First-principles data

1. SiGe (F-43m) with B replacing 1.56% of the Si atoms (3.7×10²⁰ cm⁻³), ordered alloy, periodic dopants in charge state q = 0, undoped lattice parameters from r2SCAN, w/o SOC: TASK on r²SCAN geometries (remark: not checked against measurements) Fermi level below the valence band edge (undoped host with as many holes in jellium) 0.213 eV
2. the reaction 2 Al(CH3CH(CH2)CH3)3(g) + 1/2 [RhCl(PF3)2]2(g) → RhAl(s) + Al(CH3CH(CH2)CH3)2Cl(g) + 4 CH3C(CH2)CH3(g) + 2 PF3(g) + 2 H2(g): ωB97M-V with measured sublimation enthalpies and rev-vdW-DF2's formation energy of the solid (remark: this method missed its lab check) reaction enthalpy at 298 K -0.01 eV
3. an As dangling bond (backed by one Al, one Ga and one In) near the interface of Al2O3 on As-terminated In0.5Ga0.5As(001), 1.1 Å into the In0.5Ga0.5As from interface 1, the upper As-terminated (001) face of In0.5Ga0.5As against Al2O3, total charge 0, reaction: among the atoms of As• + HF, a step that breaks F-H and forms As-H: r²SCAN+rVV10 (remark: one path at one site in one model; not checked against measurements) energy of the initial state relative to the neutral dangling bond alone and HF in the gas -0.16 eV, energy of the final state relative to the neutral dangling bond alone and HF in the gas -0.86 eV, reaction energy from separated reactants to separated products 0.32 eV
4. P at the Σ13(431)[-111] symmetric tilt GB in bcc Mo, GB solute coverage = 0.99 atoms nm⁻²: DFT (PBEsol) (remark: the same calculation in r2SCAN missed its lab check) segregation energy from its most stable site in bulk Mo (negative if bound) (most stable site) -1.38 eV
5. alpha-cristobalite SiO2 (101) surface carrying 4.9 × 10¹⁴ single silanols/cm², band of the rock of CH3 bonded to Ga (3 modes per cell) at the reacting site after the step O-H* + GaMe3 → O-GaMe2* + CH4, A_cell = 1.6 nm²: DFT (PBEsol) (remark: such values missed their lab check in r2SCAN+rVV10; the product may have lower forms) harmonic wavenumber (intensity-weighted mean) 728 cm-1
6. C dangling bond (backed by three Si, a C adatom over a second-layer C) near the interface of nitrided SiO2 on the polar faces of 4H-SiC, 0.5 Å into the amorphous SiO2 from interface 1, the Si face, (0001), of 4H-SiC against nitrided SiO2, total charge +1, reaction: C-H + H in a bond of the channel → bare C + H2: HISS (remark: one path at one site in one model; the bonds that change differ from those named; an end point may not be fully relaxed; the same calculation in HSE06 missed its lab check) energy of the initial state relative to the neutral dangling bond alone, H2 in the gas and a hole at the valence edge of 4H-SiC -2.82 eV
7. layer of adsorbed CO on Si/Ti-terminated C54-phase TiSi2(131) (lattice parameters a < b < c), lateral cell area: 1.11 nm²: optB88-vdW//rev-vdW-DF2 (remark: not checked against measurements; the surface itself rearranges; a forced packing, past saturation) mean adsorption energy per adsorbate (negative if bound) (14.5 per nm²) -0.70 eV
8. 180° domain wall on the (010) plane of Pca2_1 ZrO2, tetragonal pattern kept, polar layers shifted by half a cell, -2% biaxial strain perpendicular to the polar axis: DFT (r2SCAN) (remark: not checked against measurements) wall energy 301.1 mJ/m², barrier for the whole wall to move one step (with oxygen staying in its cation tetrahedron) 35.0 mJ/m², change in polarization across the wall (with oxygen staying in its cation tetrahedron) 118.0 μC/cm²
9. B4 zinc monoxide, migration of the C_O–V_O pair, path: the lowest for long-range travel, charge 0: DFT (PBEsol) (remark: a rival form or path lies close; not checked against measurements) migration volume (positive if pressure raises the barrier) 4.7 Å³, slope of the migration barrier with tensile biaxial strain in the (001) plane 83 meV/%, slope of the migration barrier with tensile strain under uniaxial stress along [100] (minimum over orientations) -41 meV/%, slope of the migration barrier with tensile strain under uniaxial stress along [100] (maximum over orientations) 88 meV/%
10. amorphous TiO2 with 4.1 OH/nm², (2,4-dimethylpentadienyl)(ethylcyclopentadienyl)ruthenium adsorbed, slab cell with a surface area of 1.46 nm²: transition-state theory on HSE06-D3(BJ)//r²SCAN+rVV10 (remark: not checked against measurements; one patch of a glass that a learned potential made) Arrhenius activation energy of molecular desorption (250 °C) 1.57 eV, log10 of the rate constant of molecular desorption in s⁻¹ (150 °C) -0.8, log10 of the rate constant of molecular desorption in s⁻¹ (250 °C) 2.8, log10 of the rate constant of molecular desorption in s⁻¹ (350 °C) 5.2, log10 of the rate constant of molecular desorption in s⁻¹ (450 °C) 6.9
11. gaseous Ir(PMe3), name: (trimethylphosphine)iridium: binary-encounter-Bethe (BEB) theory on Hartree-Fock orbitals with an ωB97M-V threshold (remark: not checked against measurements; Hartree-Fock's electronic state may differ from DFT's) total electron-impact ionization cross section at 8 eV 0.308 Å², total electron-impact ionization cross section at 10 eV 1.23 Å², total electron-impact ionization cross section at 12 eV 2.55 Å², total electron-impact ionization cross section at 15 eV 4.72 Å², total electron-impact ionization cross section at 20 eV 8.91 Å², total electron-impact ionization cross section at 30 eV 14.6 Å²
12. w-aluminium nitride, Ta atom occupying an Al lattice site (TaAl), neutral charge state, spin moment 2 μB, orientationally averaged: HSE06 (partly with r²SCAN force constants) + T-matrix and Boltzmann transport (remark: the same calculation in r2SCAN missed its lab check; leaves out scattering by the defect's spin or reorientation) lattice thermal conductivity at 300 K (1e17 defects/cm³) 336 W/(m K), lattice thermal conductivity at 300 K (1e18 defects/cm³) 312 W/(m K), lattice thermal conductivity at 300 K (1e19 defects/cm³) 235 W/(m K), lattice thermal conductivity at 300 K (1e20 defects/cm³) 105 W/(m K), lattice thermal conductivity at 300 K (1e21 defects/cm³) 27.1 W/(m K)
13. the reaction AlH3F* + WOF3* → WHOF3* + AlH2F* on W(110): rev-vdW-DF2 (remark: this method puts whole depositions too far uphill) reaction energy (each species adsorbed separately) 0.73 eV
14. amorphous In-Zn oxide (In:Zn = 1:2), In atom (neighbours O at 2.09, 2.13, 2.16, 2.20 and 2.21 Å; nearest metal Zn at 3.14 Å; 2.42 Å from the defect) at an O vacancy (charge +1; the missing O was bonded to 3 In and 2 Zn; nearest metals Zn at 1.8 Å, In at 2.2 Å, In at 2.4 Å, Zn at 2.5 Å and In at 2.7 Å): HSE06 on r²SCAN geometries (remark: a learned potential made the glass; it may ionize in a larger cell; this form is never the stable one in HSE06) net s spin on the atom (in its PAW sphere) 0.004 electrons, net p spin on the atom (in its PAW sphere) 0.001 electrons, net d spin on the atom (in its PAW sphere) 0.002 electrons
15. gas-phase reaction N2H4 → NH2NH + H: a collision-limit estimate on ωB97M-V//PBE0-D3(BJ) with Lindemann falloff (remark: not checked against measurements) log10 of an upper bound on the rate constant in s⁻¹ (300 °C, in 100 Pa of N2) -16.8
16. Rh5Ga2As [Pbam], r²SCAN geometry, c < a < b setting: r²SCAN + SOC ballistic conductance per area (across the (111) plane) 0.433 ×10¹⁵ S/m²
17. gaseous ZnMe(dmp)⁺, doublet, cation of: (3-dimethylaminopropyl)(methyl)zinc: ωB97X-D3(BJ) shortest Zn-C distance (center to ligand) 1.930 Å, longest Zn-C distance (center to ligand) 2.390 Å, Zn-N distance 2.013 Å, C-Zn-C angle 114 degrees, smallest C-Zn-N angle 85 degrees, largest C-Zn-N angle 161 degrees
18. Rh–In pair (neutral atoms, isolated), most stable electronic state found: scalar-relativistic r²SCAN energy of the next electron configuration found above the lowest (0.35 Å apart) 0.69 eV, energy of the next electron configuration found above the lowest (0.4 Å apart) 0.08 eV, energy of the next electron configuration found above the lowest (0.45 Å apart) 0.58 eV, energy of the next electron configuration found above the lowest (0.6 Å apart) 0.62 eV, energy of the next electron configuration found above the lowest (0.9 Å apart) 0.36 eV, energy of the next electron configuration found above the lowest (1 Å apart) 0.65 eV
19. titanium monosilicide [Pnma], random distribution of silicon vacancies, concentration 6% on the silicon sublattice, 3.1 per 100 sites overall: DFT (PBEsol) root-mean-square displacement of the atoms from their lattice sites 0.05 Å, largest principal strain against the perfect crystal at equal volume (in any cell, uncertain by up to 2 points) 0.5 %
20. 4H-carborundum, H–C defect pair (H_i–C_Si), Si(h) site, total magnetization 0 μ_B (q = +1) and 1 μ_B (q = 0), metastable structure at q = +1: HSE06 + one-dimensional multiphonon theory (remark: other routes probably dominate; such values missed their lab check badly, and real capture can be far faster) direct multiphonon capture cross-section at 150 K (hole capture at charge 0) 6.6e-21 cm², direct multiphonon capture cross-section at 450 K (hole capture at charge 0) 1e-20 cm², direct multiphonon capture coefficient at 300 K (hole capture at charge 0) 5.8e-14 cm³/s, activation energy of the capture cross-section near 300 K (hole capture at charge 0) 0.02 eV
21. gas-phase dissociative ionization e⁻ + WCpH2 → WCpH⁺ + H + 2 e⁻: CCSD(T)//ωB97X-D3(BJ) (remark: not checked against measurements; a ground state's spin is unsure) thermochemical threshold energy at 0 K 9.32 eV
22. dissociative (e,2e) reaction of gas-phase ReF yielding Re⁺ and atomic F: PBE0-D3(BJ)//ωB97X-D3(BJ) (remark: not checked against measurements; includes a large, rough spin-orbit shift; a ground state's spin is unsure) thermochemical threshold energy at 0 K 11.97 eV
23. gaseous B(SMe)3, name: tris(methanethiolato)borane: ωB97M-V//ωB97X-D3(BJ) (remark: not checked against measurements; the ion is at best metastable) adiabatic electron affinity -0.37 eV, anion vertical detachment energy 0.76 eV
24. clean Ge(111)-2×2 adatom surface, reaction SiH3CH3(g) → SiH2CH3* + H* (dissociative adsorption; SiH2CH3 goes to the Ge rest atom and H to the Ge adatom) at an adatom and the nearest rest atom (bare Ge and bare Ge), lateral cell area of 1.66 nm²: rev-vdW-DF2//r²SCAN+rVV10 (remark: not checked against measurements) adsorption energy before reaction (negative if bound) -0.26 eV, reaction energy (from the separated reactants to the product) -0.63 eV
25. bulk CuCl2 [C2/m], etch reaction CuCl2(s) + en(g) → CuCl2(en)(g) (en = ethylenediamine): r²SCAN+rVV10 overall reaction energy per atom removed 0.08 eV
26. the gas-phase ion-pair formation e⁻ + PFCl2 → PCl2⁺ + F⁻ + e⁻: B2GP-PLYP-D3(BJ)//ωB97X-D3(BJ) (remark: not checked against measurements) thermochemical threshold energy at 0 K 10.16 eV
27. missing O atom near the interface of noncrystalline Al2O3 with the β-Ga2O3(-201) surface, 3.1 Å into the β-Ga2O3 from interface 2, at a site bonded to 3 Ga, Fermi level at the VBM of β-Ga2O3, against O2 molecules: DFT (r2SCAN) (remark: one site in one model; not checked against measurements) formation energy (charge +2) 0.13 eV, formation energy (charge +1) 2.69 eV, formation energy (charge 0) 4.90 eV
28. gaseous Si(NMe2)2(OEt), name: bis(dimethylamido)(ethoxo)silicon: ωB97X-D3(BJ) Si-N distance (center to ligand) 1.722 Å, Si-O distance 1.661 Å, N-Si-N angle 108 degrees, smallest N-Si-O angle 103 degrees, largest N-Si-O angle 116 degrees
29. ferroelectric lithium metaniobate, As at an interstitial site (As_i): DD-RSH-CAM (remark: a lower state may be missing; this method missed its lab check) lowest stable charge -1 e
30. Si(NH2)2F-NHSiH3 + H3PO4 reaction in water (Si–N bond breaking, silicon nitride cluster model), extra explicit waters: 2, etchant: 1 M, mechanism: associative: ωB97M-V/SMD//B3LYP-D4 (remark: this method missed its lab check) electronic energy of the third intermediate relative to the separated reactants (adduct) -145.5 kJ/mol, electronic energy of the fourth transition state relative to the separated reactants (H transfer) -142.3 kJ/mol, electronic energy of the fourth intermediate relative to the separated reactants (adduct) -150.9 kJ/mol, electronic energy of the fifth transition state relative to the separated reactants (H transfer) -145.0 kJ/mol, electronic energy of the fifth intermediate relative to the separated reactants (adduct) -183.1 kJ/mol, electronic energy of the sixth transition state relative to the separated reactants (Si-N breaks) -145.8 kJ/mol
31. amorphous indium gallium zinc oxide with an atomic ratio of In:Ga:Zn = 10:1:1, O atom (bonded to 3 In at 2.07 to 2.10 Å), pristine, quenched model 2: HSE06 on r²SCAN geometries (remark: such values missed their lab check; a learned potential made the glass) quadrupole coupling C_Q of ¹⁷O 5.55 MHz
32. AlH(N(CH3)3)* → Al(N(CH3)3)* + H* on the Al/Ir-terminated IrAl(110) surface: rev-vdW-DF2 Al-H distance in the transition state (breaking bond) 2.85 Å, magnitude of the transition state's imaginary frequency (rigid slab) 385 cm-1, net Bader charge on the adsorbate in the transition state 1.57 e, zero-point correction to the forward barrier -0.05 eV